| crystal | case | functional | remark | result |
|---|---|---|---|---|
| OH-terminated amorphous InGaZnO$_{4}$ (6.9 OH nm⁻²) | surface Zn atom (bonded to 3 O, and to I of the adsorbate; 0.8 Å below the adsorbate-free surface's top heavy atom) beside reacted SiH2I2 (split into SiH2 (on O), I (on Zn) and I (on In)), coverage 0.86 × 10¹⁴ cm⁻² | PBEsol ΔSCF on r2SCAN+rVV10 geometries | its lab check passed, but had no case like this; one small patch, and a learned potential made the glass; the surface is metastable, as it has a lower form; its calibration, in a metal, may not carry over; other products may be lower | BE(Zn 2p3/2) relative to E$_{vac}$ of the surface prior to adsorption (single-line experimental calibration) 1026.26 eV |
| Si(100)-(2×1) slab fully H-capped at the dimers, one H per dimer atom | etch step (*Ge)(*Si)(*SiH)SiF + HF(g) → (*Ge)(*SiH)SiF2 + *SiH (HF breaking the Si-Si back bond; Ge in place of one of the site's Si neighbours), 1.18 nm^2 surface supercell | HSE06-D3(BJ)//r2SCAN+rVV10 | r2SCAN+rVV10 missed its lab check on barriers | E$_{a}$ from the adsorbed state 1.71 eV; saddle-point energy relative to the separated reactants 1.39 eV; transition-state energy relative to the final state, E$_{TS}$ − E$_{FS}$ 2.06 eV |
| baddeleyite-type HfO$_{2}$ | Mo in an interstitial position (Mo$_\text{i}$), charge +1, spin 1/2, about C1 symmetry, nucleus: Hf with 7 O at 2.04 to 2.26 Å, 4.93 Å from the atom with the most spin | HSE06 | hardly checked against measurements for such a metal; the isotropic part lacks core polarization | hafnium-177 hyperfine interaction tensor eigenvalue closest to zero 13.4 MHz; principal component of A(¹⁷⁷Hf) with the second-largest magnitude 13.5 MHz; hafnium-177 hyperfine interaction tensor eigenvalue farthest from zero 16.1 MHz |
| amorphous multicomponent oxide with In, Ga and Zn cations in a mole ratio of 3:1:1 | O atom (bonded to 2 In and 1 Ga; 3.65 Å from the defect) at an O vacancy (charge +2; the missing O was bonded to 3 In; nearest metals In at 2.6 Å, In at 2.6 Å, In at 2.7 Å, In at 3.1 Å and In at 3.5 Å) | HSE06 on r2SCAN geometries | such values missed their lab check; a learned potential made the glass | oxygen-17 quadrupolar coupling C_Q 6.18 MHz |